Within r²SCAN+SOC, a neutral interstitial C atom (Cᵢ) in HfAs (R3m) (Hf-rich limit, 28-atom supercell) (remark: doubtful: it includes the strain energy of another functional's geometry) is found to have a formation energy of 2.79 eV.